Simulation summary

| Crystal | Symmetry | Theory | Remark | Formation enthalpy [eV/atom] |
|---|---|---|---|---|
| Ir2NiTa | P4/mmm, #123 | LDA | - | -0.5 |
| Cs2CN2 | C2/m | SCAN+rVV10 | - | -0.6 |
| ordered W0.75Mo0.25SeTe | Pmm2, #25 | r2SCAN+rVV10 | - | -0.4 |
| MnZnSi | P4/nmm | r²SCAN | not the ground state | -0.1 |
| RbAgHfF6 | P312 | HSE06 | - | -3.1 |
| CaSe2Sn | P4/mmm, #123 | r²SCAN | - | -1.4 |
| KLi5Bi2 | P3m1 | PBEsol | - | -0.5 |
| ordered Zr0.25Ti0.75Sb0.5P0.5 | P3m1, #156 | HSE06 | - | -1.1 |
| CdSe7Zn6 | R3m, #160 | MACE-MPA-0 (machine-learned potential) | - | -0.7 |
| ordered WNbGe0.5Si3.5 | P4mm, #99 | optB86b-vdW | - | -0.3 |
| Sc4CuPd3 | P4/mmm | r²SCAN | - | -0.8 |
| AsAuCa2 | Fm-3m, #225 | MACE-MPA-0 (machine-learned potential) | - | -1.0 |
| MnS2Sc2Se2 | P1, #1 | BEEF-vdW | - | -1.3 |
| CoTa5 | Cmmm, #65 | MACE-MPA-0 (machine-learned potential) | - | 0.0 |
| Ge2Ir3Pd3Si | Amm2, #38 | WC | doubtful: it includes the strain energy of another functional's geometry | -0.3 |
| AlNb8 | Fmmm, #69 | SevenNet-l3i5 (machine-learned potential) | - | 0.0 |
| F6MgTi | Fm-3m, #225 | LDA | - | -3.9 |
| Cd2SSe | I41/amd | TM | - | -0.6 |
| HfN2Ru | Pmma, #51 | mBEEF | doubtful: it includes the strain energy of another functional's geometry | -0.6 |
| CaHN | I4mm, #107 | PET-OMAD-S (machine-learned potential) | - | -0.8 |
| BaGaSi2Zn | I-4m2, #119 | PBEsol | - | -0.3 |
| AlNaS2 | I-42d, #122 | r2SCAN+D3(BJ) | doubtful: it includes the strain energy of another functional's geometry | -1.5 |
| AgCuV2 | P4mm, #99 | PBEsol | - | 0.2 |
| In2SeS | R3m | LDA | - | -0.5 |
| GeHfO4 | P2_1/c, #14 | PBEsol | - | -2.6 |
| Al2B4N3P3 | C222, #21 | r²SCAN | - | -0.5 |
| L12 Rh3Ta | Pm-3m, #221 | HSE06 | - | -0.8 |
| PdNiO2 | R-3m | PBEsol | - | -0.7 |
| ZrAuZn2 | P4/mmm | PBEsol | - | -0.3 |
| NaO5PZr | C2/c, #15 | r2SCAN+D3(BJ) | doubtful: it includes the strain energy of another functional's geometry | -3.0 |
| C2MoN2Ti3 | Cmmm, #65 | HSE06 | doubtful: it includes the strain energy of another functional's geometry | -1.2 |
| cubic Ca2Sn | - | PBEsol | - | -0.6 |